First-principles data

Task: estimate the r2SCAN+rVV10 result for the initially bare β-Si3N4(10-10) surface after substitution of 3 Br for each of 1.5 N atoms per nm² (1.32 nm² slab cell) (remark: a rebuilt layer, which a real surface needn't reach).
Answer: Bader charge state (average net charge) of newly added Br attached to 1 Si -0.71 e and mean length of the Br-Si bonds formed by added Br with Si coordination number 1 2.190 Å

Q: What does r2SCAN+rVV10 give for the 4H-SiC(000-1) surface with every top-layer C capped by one H, after 1.0 H per nm² are exchanged for Br (0.98 nm² slab cell) (remark: on the hexagonally stacked one of this polytype's two terraces)?
A: The Bader charge state (average net charge) of newly added Br attached to 1 C is -0.22 e and the mean length of the Br-C bonds formed by added Br with C coordination number 1 is 2.003 Å.

Q: What does r2SCAN+rVV10 give for rutile SnO2 with 2.3 substitutions per nm² (2 F for one O) on its originally clean (110) facet (1.29 nm² slab cell) (remark: sensitive to the slab's thickness)?
A: The Bader charge state (average net charge) of newly added F attached to 2 Sn is -0.74 e and the mean length of the F-Sn bonds formed by added F with Sn coordination number 2 is 2.089 Å.

Task: estimate the r2SCAN+rVV10 result for monolayer F-terminated Si(111) (one F per top Si atom) after uptake of a further 10.4 F atoms per nm² (1.15 nm² slab cell) (remark: a rebuilt layer, which a real surface needn't reach).
Answer: Bader charge state (average net charge) of newly added F attached to 1 Si -0.86 e and mean length of the F-Si bonds formed by added F with Si coordination number 1 1.583 Å

Task: estimate the r2SCAN+rVV10 result for initially bare hexagonal La2O3(0001) after adsorption of 7.5 HF per nm² (1.20 nm² slab cell) (remark: a rebuilt layer, which a real surface needn't reach).
Answer: mean QTAIM charge of added fluorine bonded to 4 neighbouring La, with at least one such neighbour more than 0.6 Å above it -0.83 e and mean bonded F–La interatomic distance for introduced fluorine (coordinated by 4 La, at least one exceeding its height by more than 0.6 Å) 2.487 Å

Q: What does r2SCAN+rVV10 give for Ge(100)-(2×1):Cl (one Cl on each dimer atom) with 0.8 Cl per nm² replaced by F (1.28 nm² slab cell)?
A: The Bader charge state (average net charge) of newly added F attached to 1 Ge is -0.70 e and the mean length of the F-Ge bonds formed by added F with Ge coordination number 1 is 1.738 Å.